Q: What does r2SCAN give for the (001) surface of Cr2TeO6 [P42/mnm] (4.6 Å film)?
A: The surface energy γ is 2.12 J m⁻².